DFT results

Compound  Symmetry  System  Theory  Remark  Result
BaHBrCl  Pm  +1% biaxial strain in the (001) plane  r2SCAN+D4  -  volume 27.1 Å³/atom
CaMg2N2  P-3m1  -2.25% uniaxial strain along [0001], other dimensions held  CHGNet 0.3.0 (machine-learned potential)  -  energy relative to the unstrained cell 2.468 meV/atom; uniaxial stress, positive in tension -2.574 GPa
Ga6P3As2Sb  Pmm2  -  r²SCAN  without LO-TO splitting  highest zone-center phonon frequency 366 cm-1
ordered In0.25Ga0.75N  Cm  -  r²SCAN  -  density 6.343 g/cm³; mean distance to the nearest neighbour 1.971 Å; lattice constant a 12.08 Å; lattice constant b 3.272 Å; lattice constant c 5.689 Å; β of the conventional cell 117.8 °